Calculated properties

r²SCAN gives a Ga atom (with a share of the trapped electrons; neighbours O at 1.86, 1.91 and 1.96 Å; nearest metal In at 2.78 Å; 4.8 Å from the defect) at an O vacancy holding one H (charge -1; as H on metal; the missing O was bonded to 3 In; nearest metals In at 2.0 Å, In at 2.1 Å, In at 2.3 Å, In at 3.1 Å and In at 3.3 Å) in a-InGaZnO (In:Ga:Zn = 4:1:1) (remark: not checked against measurements; a learned potential made the glass; metals trap two of the electrons, and in HSE06 such forms are almost never as stable as charge +1; includes a lasting rearrangement of the glass; without the cell's charged background, about 0.2 eV higher per unit of positive charge; with the core hole its sign may differ) an initial-state Ga 1s binding-energy shift (relative to its element's mean in the defect-free film) of 0.41 eV and an initial-state Ga 1s binding-energy shift (relative to the same atom without the defect) of 0.19 eV. HSE06 predicts that the Si_Al-Sc_Al associate in wurtzite aluminium nitride in P6_3mc, hexagonal (q = 0, S = 1/2, approximately C1 symmetry) has a net spin on all the Al atoms of 0.35 electrons, a net spin on all the N atoms of 0.27 electrons, a net spin on all the Sc atoms of 0.36 electrons and a net spin on all the Si atoms of 0.01 electrons. r²SCAN+rVV10 predicts that an N atom (bonded to 2 H and C, and to Hf of the surface) of intact adsorbed tBuNH2 on amorphous HfO2 with 6.7 OH per nm² (coverage 0.84 per nm²) (remark: one small patch, and a learned potential made the glass) has a bond length N-H of 1.02 Å, a bond length N-C of 1.49 Å, a bond length N-Hf (to the surface) of 2.44 Å and a height above the adsorbate-free surface's top heavy atom of -1.4 Å. optB88-vdW//rev-vdW-DF2 predicts that the elementary reaction Ta(NH)Br3* + H* → Ta(NH)Br2* + HBr* on ε-TaN(10-11) with N termination (remark: the same calculation in rev-vdW-DF2 missed its lab check; the path's real top is probably higher; only an estimate, as no saddle converged) has an activation barrier from the separately adsorbed reactants of 1.78 eV. HISS predicts that Co on Si's site near the interface of pseudomorphic Si0.75Ge0.25 on Si(001) (Si0.75Ge0.25 side of interface 1, depth 2.1 Å, 4 Si first neighbours) (remark: one site in one model) has an effective correlation energy U (charge -1) of 0.38 eV. r²SCAN gives vacancy-mediated migration of cobalt in TiSi (titanium monosilicide) in Pnma, orthorhombic (substituting for Si, with an Si vacancy partner, cell setting b < c < a) a Bader charge of Co (at the transition state) of -1.48 e, a magnetic moment of Co (at the transition state) of 0 μB, a relaxation volume (at the transition state) of 3.2 Å³, a shortest Co-Si distance (at the transition state) of 2.28 Å and a shortest Co-Ti distance (at the transition state) of 2.29 Å. B3LYP-D4/C-PCM with 12 explicit outer waters gives [Fe(C3H2O4)2(H2O)2]2- in aqueous media (octahedral, quintet, ligand bound by 4 carboxyl O; ligand, in any protonation state: malonate) a mean bond length from Fe to the ligand's carboxyl O of 2.120 Å, a mean bond length from Fe to water of 2.196 Å, a number of hydrogen bonds donated to the outer waters of 4 and a number of hydrogen bonds accepted from the outer waters of 9. r²SCAN gives C on O's site next to Li on Ga's site in β-Ga2O3 in C2/m (charge +2, at a 6-fold site of Ga, 3-fold site of O and a 4-fold site of O, C1 symmetry, local vibrational mode: the 3rd highest of 3) (remark: its lab check passed, but had no case like this; the structure may be metastable in r2SCAN; may lie within the host's longitudinal optical band) an isotope shift of the harmonic wavenumber (¹³C in place of ¹²C at the defect's C) of -5.1 cm-1.